First-principles data

[rev-vdW-DF2//r2SCAN+rVV10] W (110), bare, pentakis(dimethylamido)tantalum adsorbed on a full inhibitor layer of acetic acid (bound by AcOH → C2H3O2* + ½ H2; 7.4 per nm²), A = 1.48 nm² per cell (remark: not checked against measurements): molecular E_ads, negative for exothermic adsorption = -0.54 eV
[r2SCAN+rVV10] Mo (110), bare, bis(ethylbenzene)molybdenum adsorbed on a full inhibitor layer of (dimethylamino)trimethylsilane (bound by SiMe3(NMe2) → SiC5H14N* + ½ H2; 2.0 per nm²), less one molecule per cell,, A = 1.54 nm² per cell (remark: not checked against measurements; a structure isn't fully relaxed): molecular E_ads, negative for exothermic adsorption = -3.22 eV
[r2SCAN+rVV10] OH-terminated amorphous SiO2 (4.1 OH nm⁻²), bis(tert-butylimido)bis(dimethylamido)molybdenum adsorbed on a full inhibitor layer of bis(dimethylamino)dimethylsilane (bound by SiMe2(NMe2)2 + H* → SiC4H12N* + C2H7N; 2.1 per nm²), less one molecule per cell,, A = 1.45 nm² per cell (remark: not checked against measurements; one patch of a glass that a learned potential made; the reference layer relaxed to a lower form; the slab has a lower form): molecular E_ads, negative for exothermic adsorption = -0.89 eV
[rev-vdW-DF2//r2SCAN+rVV10] bare Ru(0001), tricarbonyl(trimethylenemethane)ruthenium adsorbed on a full inhibitor layer of trichloro(propyl)silane (bound by Si(nPr)Cl3 → SiC3H7Cl* + 2 Cl*; 1.3 per nm²), less one molecule per cell,, 1.57 nm² cell (remark: not checked against measurements): molecular E_ads, negative for exothermic adsorption = -3.24 eV
[rev-vdW-DF2//r2SCAN+rVV10] Si(100) (2×1) reconstructed surface with every dimer atom capped by one H, TiI4 adsorbed, A = 1.18 nm² per cell (remark: not checked against measurements): molecular E_ads, negative for exothermic adsorption = -0.46 eV
[ωB97M-V//r2SCAN+rVV10] hydroxylated ZrO2(-111) in the monoclinic phase, with 4.5 bridging OH/nm², tetrakis(dimethylamido)hafnium adsorbed on a full inhibitor layer of ethanol (bound by EtOH + OH* → C2H5O* + H2O; 4.5 per nm²), less one molecule per cell,, A = 1.33 nm² per cell (remark: not checked against measurements; includes a rearrangement of the surface): molecular E_ads, negative for exothermic adsorption = -1.29 eV
[r2SCAN+rVV10] OH-terminated amorphous TiO2 (4.1 OH nm⁻²), H2O adsorbed on a full inhibitor layer of trimethoxy(propyl)silane (bound by Si(nPr)(OMe)3 + H* → SiC5H13O2* + CH4O; 2.0 per nm²), A = 1.46 nm² per cell (remark: this method missed its lab check on layers' densities and losses; one patch of a glass that a learned potential made; the reference surface relaxed to a lower form): molecular E_ads, negative for exothermic adsorption = -0.92 eV
[ωB97M-V//r2SCAN+rVV10] AlN(0001) with 3/4 ML NH2 and 1/4 ML NH3 on the top-layer Al atoms, (cyclopentadienyl)tris(dimethylamido)hafnium adsorbed, A = 1.00 nm² per cell (remark: not checked against measurements; the polar slab has an unscreened field): molecular E_ads, negative for exothermic adsorption = -0.91 eV
[optB88-vdW//r2SCAN+rVV10] 4H-SiC(0001), with one OH on each top Si atom, MoOCl4 adsorbed, 0.98 nm² cell (remark: not checked against measurements; an electron probably moves on adsorption; on the hexagonally stacked one of this polytype's two terraces): molecular E_ads, negative for exothermic adsorption = -0.69 eV
[RPBE//r2SCAN+rVV10] bare TiN(100) surface, trichloro(propyl)silane adsorbed, A = 1.16 nm² per cell (remark: not checked against measurements): molecular E_ads, negative for exothermic adsorption = 0.11 eV
[rev-vdW-DF2//r2SCAN+rVV10] Cu (110), bare, aniline adsorbed, A = 1.08 nm² per cell (remark: this method missed its lab check on desorption): molecular E_ads, negative for exothermic adsorption = -1.22 eV
[optB88-vdW//r2SCAN+rVV10] β-Si3N4(0001) surface terminated with 6.0 OH nm⁻² and 6.0 NH nm⁻², HfCl4 adsorbed, A = 1.50 nm² per cell (remark: not checked against measurements; includes a surface proton's move; the slab has a lower form): molecular E_ads, negative for exothermic adsorption = -1.51 eV
[rev-vdW-DF2//r2SCAN+rVV10] amorphous Al2O3 with 7.2 OH per nm², Hf(NO3)4 adsorbed, 1.11 nm² cell (remark: not checked against measurements; includes a surface proton's move; one patch of a glass that a learned potential made; the slab has a lower form): molecular E_ads, negative for exothermic adsorption = -2.00 eV
[HSE06-D3(BJ)//r2SCAN+rVV10] amorphous HfO2 with 6.7 OH per nm², dichlorobis(cyclopentadienyl)hafnium adsorbed on a full inhibitor layer of aniline (bound by aniline + OH* → C6H6N* + H2O; 4.2 per nm²), less one molecule per cell,, 1.19 nm² cell (remark: not checked against measurements; one patch of a glass that a learned potential made): molecular E_ads, negative for exothermic adsorption = -1.04 eV
[optB88-vdW//r2SCAN+rVV10] Pt (111), bare, tetrakis(dimethylamido)hafnium adsorbed on a full inhibitor layer of bis(dimethylamino)dimethylsilane (bound by SiMe2(NMe2)2 → SiC6H17N2* + ½ H2; 1.2 per nm²), less one molecule per cell,, A = 1.67 nm² per cell (remark: not checked against measurements): molecular E_ads, negative for exothermic adsorption = -2.85 eV
[rev-vdW-DF2//r2SCAN+rVV10] bare (001) face of TiSi2 in the C54 structure (Strukturbericht notation), tetrakis(dimethylamido)hafnium adsorbed on a full inhibitor layer of acetic acid (bound by AcOH → C2H3O2* + H*; 3.2 per nm²), less one molecule per cell,, A = 1.57 nm² per cell (remark: not checked against measurements; the slab has a lower form): molecular E_ads, negative for exothermic adsorption = -1.50 eV